According to HSE06, F on O's site next to Mg on Ti's site in tetragonal SrTiO3 in I4/mcm (charge 0, spin 1/2, on the O site with 4 Sr and 2 Ti at a mean 2.49 Å, about C1 symmetry, nucleus: Sr with 11 O at 2.61 to 2.92 Å and 1 F at 2.97 Å, 2.72 Å from the atom with the most spin) (remark: this charge is never the stable one; some of the distortion may be the host's own; the isotropic part lacks core polarization) has a strontium-87 hyperfine tensor eigenvalue closest to zero of 2.63 MHz, a ⁸⁷Sr principal hyperfine coupling constant of intermediate magnitude of 3.81 MHz and a ⁸⁷Sr principal hyperfine coupling constant of largest magnitude of 3.99 MHz.